Task: estimate the vdW-DF3-opt2 result for Cd$_{3}$S$_{2}$Se (space group Immm).
Answer: average volume per atom 21.2 Å³/atom

Q: What does r2SCAN meta-GGA give for Cd2BiSbO6 (space group R-3) (on the lattice of Zn2BiSbO6)?
A: The ε(0) is 24.3.

Q: What does GFN1-xTB (tight binding) give for Ge3Si2C (space group P3m1)?
A: The Debye temperature from elastic constants is 263.0 K.

Task: estimate the DFT (PBEsol) result for inverse perovskite InLa$_{3}$N.
Answer: Poisson's ratio (Voigt–Reuss–Hill average) 0.239, speed of sound (longitudinal, polycrystalline) 4.367 km s⁻¹, polycrystalline transverse sound velocity 2.558 km s⁻¹ and Debye temperature from elastic constants 285.1 K

Task: estimate the DFT (PBEsol) result for AgNb$_{3}$Ru$_{4}$ (space group I4/mmm) (fixed Nb$_{3}$Ru$_{4}$Cu cell).
Answer: DOS near E$_{F}$ (about ±0.2 eV) 0.367 states/eV per atom

Task: estimate the HSE06+BSE result for LaVO4 (space group I41/a) (at 1.5 GPa) (remark: doubtful).
Answer: binding energy E$_{bind}$ of the lowest momentum-direct exciton 1.268 eV, photon energy of the first optically allowed exciton resonance 3.872 eV and refractive index at λ = 589 nm from the Bethe–Salpeter equation 2.241

Task: estimate the HSE06 hybrid DFT result for MgS$_{3}$Se$_{3}$Zn$_{5}$ (space group P3m1) (+1.2% (0001) biaxial strain).
Answer: calculated energy band gap 2.78 eV

Task: estimate the MS-PBEl result for PtPdAgSi (space group P4mm).
Answer: DOS near E$_{F}$ (about ±0.2 eV) 0.276 states/eV per atom and Fermi-surface average of v$_{F}$ 7.328 10⁵ m/s

Q: What does r2SCAN meta-GGA give for Nb2V3Al (space group R-3m) (remark: doubtful)?
A: The phonon contribution to the basal-plane electrical resistivity at 300 K is 121.5 uOhm cm, the phonon-limited resistivity along the c axis at 300 K is 94.15 uOhm cm, the dimensionless electron–phonon coupling λ$_{el}$-ph is 1.623 and the electron mean free path at 300 K is 1.115 nm.

Q: What does DFT (PBEsol) give for AlGaN$_{4}$Sc$_{2}$ (space group P4mm) (remark: without LO-TO splitting)?
A: The maximum zone-center phonon frequency (no LO-TO splitting) is 747 cm-1.

Q: What does DFT (PBEsol) give for BaCaOS (space group P6$_{3}$mc)?
A: The CBM effective mass is 0.36 m₀.

Task: estimate the DFT (PBEsol) result for Ge$_{3}$Ni$_{4}$SiSr$_{2}$ (space group Amm2).
Answer: ΔE$_{f}$ -0.57 eV per atom